Calculated properties

When the neutral Ag self-interstitial in LiAg₃ intermetallic in P6₃/mmc, hexagonal (under +3% of biaxial strain in the (0001) plane, 24-atom cell, Ag-rich) is calculated with PET-OMat-S (machine-learned potential), the formation energy is 1.52 eV. We ran r2SCAN meta-GGA on a neutral Se-on-Sn antisite (site 3 of 4) in ordered SnS₁.₇₅Se₀.₂₅ in P1, triclinic (24-atom cell, from the pure elements) (remark: doubtful: it includes the strain energy of another functional's geometry) and found that its formation energy is 2.61 eV. When a neutral Al-on-Ni antisite in NiCuAl₂ intermetallic in P4/mmm, tetragonal (32-atom cell, from the pure elements) is calculated with AM05 (remark: doubtful: it includes the strain energy of another functional's geometry), the formation energy is 2.29 eV. We ran PET-MAD-S 1.6 (machine-learned potential) on a neutral Mg vacancy (site 4 of 4) in Mg6GaSb in Pmm2 (32-atom cell, from the pure elements) and found that its formation energy is 0.08 eV. When a neutral N vacancy defect in cubic ScN (54-atom cell, Sc-rich) is calculated with optB88-vdW (remark: doubtful: it includes the strain energy of another functional's geometry), the formation energy is -0.63 eV. We ran DFT (PBEsol) on a neutral O vacancy defect (site 2 of 3) in cadmium zinc oxide CdZn₂O₃ in Cmc2₁, orthorhombic (24-atom cell, from the pure elements) and found that its formation energy is 2.98 eV. When a neutral C vacancy defect (site 1 of 5) in aluminum hafnium zirconium carbide Al₄HfZrC₅ in R3m, rhombohedral (33-atom cell, from the pure elements) is calculated with PET-OMAD-S (machine-learned potential), the formation energy is 1.07 eV. When a neutral Ru vacancy defect in Ru₃RhAl₄ intermetallic in Im3̄m, cubic (32-atom cell, from the pure elements) is calculated with PET-OMAD-S (machine-learned potential), the formation energy is 1.51 eV.